[PET-MAD-S 1.6 (machine-learned potential)] AuCu5 in Cmmm, neutral vacant Au site, 36-site supercell, μ_Au at the Au-rich limit: energy of formation = 1.62 eV
[HSE06 hybrid DFT] ordered In0.75Ga0.25As in R3m, neutral F at an interstitial site, 48-atom supercell, referenced to the pure elements (remark: doubtful: it includes the strain energy of another functional's geometry): energy of formation = -1.85 eV